Task: estimate the r2SCAN result for Fe on Rh's site in RhAl in Pm-3m (remark: not checked against measurements).
Answer: Fe impurity formation energy, referenced to bulk Fe and bulk Rh 1.79 eV

Task: estimate the PBEsol on r²SCAN geometries result for an indium dopant on a rhodium site (InRh) in orthorhombic RhSi in Pnma (remark: not checked against measurements).
Answer: In impurity formation energy, referenced to bulk In and bulk Rh 3.10 eV

Q: What does optB86b-vdW on r²SCAN geometries give for a bismuth dopant on a nickel site (BiNi) in cubic NiSi2 in Fm-3m (chemical-potential range limited by precipitation of the pure elements or by vacancies forming spontaneously, without other compounds as competing phases) (remark: not checked against measurements)?
A: The dissolution energy of Bi from bulk Bi (Ni-rich) is 6.65 eV and the dissolution energy of Bi from bulk Bi (Si-rich) is 5.67 eV.

Q: What does PBEsol on r²SCAN geometries give for a manganese dopant on a nitrogen site (MnN) in tetragonal TiTaN2 in I4_1/amd (chemically ordered alloy) (remark: not checked against measurements)?
A: The dissolution energy of Mn with bulk Mn and N2 as reference states is 6.40 eV.

Task: estimate the r²SCAN+rVV10 on rescaled r²SCAN geometries result for I at a vacancy trap on the Al sublattice of cubic NiAl in Pm-3m (I coordination: 8 Ni + 6 Al, incl. E_f of the Al vacancy, μ_I from I2(g), μ_Al from elemental Al) (remark: not checked against measurements).
Answer: solution energy without ZPE correction 5.04 eV and solution energy including r2SCAN zero-point energy 5.06 eV

Q: What does r2SCAN give for a single interstitial Au atom in a-Al2O3 (q = +3 e, Fermi level in mid-gap, arithmetic mean over the global-minimum sites of the cells) (remark: not checked against measurements; a learned potential made the glass)?
A: The incorporation energy with respect to bulk Au is 6.73 eV and the insertion energy relative to an isolated Au atom is 3.30 eV.

Q: What does r2SCAN give for a niobium dopant on a titanium site (NbTi) in tetragonal Ti2CN in I4_1/amd (chemically ordered alloy) (remark: not checked against measurements)?
A: The Nb impurity formation energy, referenced to bulk Nb and bulk Ti is 1.14 eV.

Task: estimate the RPBE on rescaled r²SCAN geometries result for the N–vacancy complex in cubic Ta in Im-3m (N coordinated by 6 Ta, vacancy formation energy included, N from NH3 releasing H2) (remark: not checked against measurements).
Answer: solution energy without ZPE correction 1.22 eV and solution energy including r2SCAN zero-point energy 0.81 eV

Task: estimate the r2SCAN result for a calcium dopant on a silicon site (CaSi) in orthorhombic ZrSi2 in Cmcm (most favorable crystallographically distinct site) (remark: not checked against measurements).
Answer: Ca impurity formation energy, referenced to bulk Ca and bulk Si 2.07 eV

Q: What does PBEsol on rescaled r²SCAN geometries give for an iodine interstitial defect (I_i) in hexagonal TaN in P-6m2 (minimum-energy I_N kick-out configuration, I adjacent to 4 N and 6 Ta, N host atoms displaced from lattice sites, I delivered from HI with release of H2) (remark: not checked against measurements; the small cell strains the interstitial, raising its energy)?
A: The solution energy without ZPE correction is 15.44 eV and the solution energy including r2SCAN zero-point energy is 15.49 eV.

Task: estimate the PBEsol on r²SCAN geometries result for Hf on Al's site in Ni2Al3 in P-3m1 (the lowest of the inequivalent sites) (remark: not checked against measurements).
Answer: Hf impurity formation energy, referenced to bulk Hf and bulk Al 1.00 eV

Q: What does r²SCAN+rVV10 on r²SCAN geometries give for an extra Mn atom in hydrogenated amorphous silicon nitride (SiN:H) with 20% H (charge +1, Fermi level at mid-gap, mean over cells' lowest sites) (remark: not checked against measurements; the glass is a bond-switching model; charge or spin leaves the guest in some cells; the guest binds to a flaw of the glass in some cells)?
A: The incorporation energy with respect to bulk Mn is 1.19 eV and the insertion energy relative to an isolated Mn atom is -2.27 eV.

Task: estimate the PBEsol on r²SCAN geometries result for a calcium dopant on an aluminum site (CaAl) in cubic AuAl2 in Fm-3m (remark: not checked against measurements; may not be converged with the cell's size).
Answer: Ca impurity formation energy, referenced to bulk Ca and bulk Al 0.76 eV

Q: What does RPBE on rescaled r²SCAN geometries give for interstitial S in TaC in Fm-3m (most stable site, S takes a site of C and pushes that atom out, S next to 1 C and 6 Ta, host C displaced off the lattice sites, S taken from S2 gas) (remark: not checked against measurements; the small cell strains the interstitial, raising its energy)?
A: The solution energy without ZPE correction is 6.56 eV and the solution energy including r2SCAN zero-point energy is 6.61 eV.

Q: What does PBEsol on r²SCAN geometries give for a single interstitial Be atom in a-Ni55W45 (relaxation started from the biggest holes in the network, averaged over sites) (remark: not checked against measurements; a learned potential made the glass)?
A: The incorporation energy with respect to bulk Be is -0.49 eV and the E_sol(TS) of the lowest-barrier hop, ref. bulk Be is 0.77 eV.

Q: What does r²SCAN+rVV10 on r²SCAN geometries give for an extra W atom in amorphous Al3O3N (charge +4, Fermi level at mid-gap, mean over cells' lowest sites) (remark: not checked against measurements; a learned potential made the glass)?
A: The incorporation energy with respect to bulk W is 4.55 eV and the insertion energy relative to an isolated W atom is -3.81 eV.

Task: estimate the r2SCAN result for a single interstitial Co atom in a-Ga2O3 (q = +3 e, Fermi level in mid-gap, arithmetic mean over the global-minimum sites of the cells) (remark: not checked against measurements; a learned potential made the glass).
Answer: incorporation energy with respect to bulk Co -0.79 eV and insertion energy relative to an isolated Co atom -5.42 eV

Task: estimate the RPBE on rescaled r²SCAN geometries result for O trapped at a vacancy of Si in Ti3SiC2 in P63/mmc (O next to 3 Ti, including the vacancy's formation, O taken from H2O with release of H2, removed Si referred to the pure element) (remark: not checked against measurements).
Answer: solution energy without ZPE correction 0.94 eV and solution energy including r2SCAN zero-point energy 0.73 eV

Q: What does r2SCAN give for Cd on Si's site in WSi2 in I4/mmm (rich limits set by the pure elements or spontaneous vacancies, ignoring other compounds) (remark: not checked against measurements; may not be converged with the cell's size)?
A: The dissolution energy of Cd from bulk Cd (W-rich) is 2.24 eV and the dissolution energy of Cd from bulk Cd (Si-rich) is 2.71 eV.

Task: estimate the PBEsol on r²SCAN geometries result for a single interstitial Ni atom in a-Zn2SiO4 (q = -1 e, Fermi level in mid-gap, arithmetic mean over the global-minimum sites of the cells) (remark: not checked against measurements; a learned potential made the glass).
Answer: incorporation energy with respect to bulk Ni 3.15 eV and insertion energy relative to an isolated Ni atom -2.31 eV

Q: What does r2SCAN give for a single interstitial La atom in a-Al3O3N (q = +2 e, Fermi level in mid-gap, arithmetic mean over the global-minimum sites of the cells) (remark: not checked against measurements; a learned potential made the glass; charge or spin leaves the guest in some cells)?
A: The incorporation energy with respect to bulk La is -1.05 eV and the insertion energy relative to an isolated La atom is -4.98 eV.

Q: What does r2SCAN give for Cl at a vacancy trap on the C sublattice of cubic NbC in Fm-3m (Cl coordination: 6 Nb + 12 C, incl. E_f of the C vacancy, μ_Cl from Cl2(g), μ_C from elemental C) (remark: not checked against measurements; the defect's cell may have distorted, which slightly raises its energy)?
A: The solution energy without ZPE correction is 1.89 eV and the dissolution energy including zero-point vibrational energy is 1.92 eV.

Task: estimate the RPBE on r²SCAN geometries result for Re on Hf's site in HfB2 in P6/mmm (remark: not checked against measurements; may not be converged with the cell's size).
Answer: Re impurity formation energy, referenced to bulk Re and bulk Hf 3.89 eV

Q: What does r2SCAN give for silver on a lattice site (AgNb) in cubic Nb in Im-3m (remark: not checked against measurements)?
A: The E_sol(Ag) vs. bulk Ag is 0.50 eV.

Q: What does DD-PBE0 on r²SCAN geometries give for a single interstitial Rh atom in a-TiSi2O6 (q = +2 e, Fermi level in mid-gap, arithmetic mean over the global-minimum sites of the cells) (remark: not checked against measurements; a learned potential made the glass)?
A: The insertion energy relative to an isolated Rh atom is -2.75 eV.

Task: estimate the r2SCAN result for a lithium dopant on an aluminum site (LiAl) in cubic IrAl in Pm-3m (remark: not checked against measurements; the ideal crystal is unstable in this method; may not be converged with the cell's size).
Answer: Li impurity formation energy, referenced to bulk Li and bulk Al -0.15 eV

Q: What does r²SCAN+rVV10 on r²SCAN geometries give for an extra Ta atom in amorphous Si2N2O (charge +3, Fermi level at mid-gap, mean over cells' lowest sites) (remark: not checked against measurements; a learned potential made the glass; the guest binds to a flaw of the glass in some cells)?
A: The incorporation energy with respect to bulk Ta is 4.56 eV and the insertion energy relative to an isolated Ta atom is -3.75 eV.

Q: What does PBEsol on r²SCAN geometries give for a zinc dopant on a nickel site (ZnNi) in cubic Ni3Si in Pm-3m (remark: not checked against measurements)?
A: The Zn impurity formation energy, referenced to bulk Zn and bulk Ni is 0.38 eV.

Q: What does RPBE on r²SCAN geometries give for a tin interstitial defect (Sn_i) in trigonal Nb2N in P-31m (remark: not checked against measurements; a lower, disordered structure isn't counted; it pushes an atom of N off its site)?
A: The E_sol(Sn) vs. bulk Sn is 8.21 eV.

Q: What does r²SCAN+rVV10 on rescaled r²SCAN geometries give for He at a vacancy trap on the Ti sublattice of hexagonal Ti5Si3 in P6_3/mcm (lowest of the distinct Ti sites, He neighbours 8×Ti and 6×Si, vacancy formation energy included, references: He gas and elemental Ti for the removed atom) (remark: not checked against measurements)?
A: The solution energy without ZPE correction is 4.33 eV and the solution energy including r2SCAN zero-point energy is 4.42 eV.

Q: What does RPBE on r²SCAN geometries give for La on Nb's site in NbSi2 in P6222 (rich limits set by the pure elements or spontaneous vacancies, ignoring other compounds) (remark: not checked against measurements)?
A: The dissolution energy of La from bulk La (Nb-rich) is 4.00 eV and the dissolution energy of La from bulk La (Si-rich) is 2.42 eV.

Q: What does rev-vdW-DF2 on r²SCAN+rVV10 geometries give for one HF molecule in a-GeSe2 (most stable location in one simulation box, center-to-nearest-atom distance in undisturbed glass: 3.03 Å, shortest contact: H···Se 2.18 Å) (remark: not checked against measurements; a learned potential made the glass)?
A: The ΔE_sol (free gas → dissolved state, negative if exothermic) is -0.48 eV.